Calculated properties

surface reaction RhCl(CO)<sub>2</sub>(ads) + O(ads) → RhCl(CO)(ads) + CO<sub>2</sub>(ads) on Rh(211) bearing 7.5 preadsorbed O per nm², 1.07 nm² cell by rev-vdW-DF2 (remark: the barrier may be too high, as the path starts above the reactants' lowest state; the layer rearranges into a higher form than its reference, and a lower one may exist; the barrier may be too low, as DFT didn't follow the whole path) → stretched Rh-C bond length in the TS geometry (bond breaking) 1.96 Å, C-O bond length in the transition state (forming bond) 1.82 Å, imaginary frequency of the transition state (magnitude, rigid slab) 364 cm-1, net adsorbate charge at the transition state from Bader analysis -0.76 e, zero-point energy contribution to the forward activation barrier -0.04 eV